DFT results

Decohesion at a (111) layer of antimony atoms substituting for copper in cubic Cu (copper) (Fm$\bar{3}$m, #225) (Sb coverage 4.52 atoms nm⁻² or 1 per 4 primitive 1×1 cells, no net cell charge, cleavage through a 2.06 Å interlayer gap, Sb on the relaxed free surface after separation) was studied in DFT (r2SCAN), where its work function Φ (of the face with Sb) equals 4.5 eV.
The reaction C4H12NSi* + H2O → C4H13NOSi + H* at a full inhibitor layer of bis(dimethylamino)dimethylsilane (bound by SiMe2(NMe2)2 → SiC4H12N* + C2H6N*; 1.3 per nm²) on clean tungsten (110) surface (surface cell area 1.48 nm², p = 10 Pa) was studied in transition-state theory on rev-vdW-DF2//r2SCAN+rVV10 (remark: r2SCAN+rVV10 missed its lab check on layers' densities and losses), where its k$_B$ T² d ln k/dT for the reaction from the adsorbed state at 250 °C equals 0.08 eV, its log k (base 10, k in s⁻¹) for the surface reaction from the adsorbed state at 250 °C equals 11.8, its log10(k_−1/s⁻¹) for the reverse step at 250 °C equals 5.1, its Arrhenius activation energy for product desorption into the gas phase at 250 °C equals 1.20 eV, its log10 k$_{des}$ (k$_{des}$ in s⁻¹) for the gaseous product at 250 °C equals 8.4 and its log10 of the reaction probability at 250 °C equals -3.3.
Within hybrid DFT (HSE06), N incorporated on the O sublattice neighboring an interstitial H atom in o-hafnia (Pca2$_1$, #29) (lowest-energy configuration for each charge state) (remark: not checked against measurements) is found to have a P$_{min}$ (q = 0), lowest principal value of the elastic dipole tensor P$_{ij}$ (P > 0 for expansion) of 1.2 eV, a P$_2$ (q = 0), elastic dipole tensor eigenvalue with P$_1$ ≤ P$_2$ ≤ P$_3$ (positive for expansion) of 4.0 eV and a largest eigenvalue of the defect force-dipole tensor at charge 0 (positive when the defect expands the lattice) of 5.2 eV.
Within r2SCAN+rVV10 with HSE06 band edges, Na incorporated on the W sublattice in 2H-tungsten diselenide is found to have a (1-/0) level relative to the valence band maximum of 0.51 eV, a (1-/0) level's depth below the conduction band minimum of 0.99 eV, a (2-/1-) level relative to the valence band maximum of 0.94 eV and a (2-/1-) level's depth below the conduction band minimum of 0.56 eV.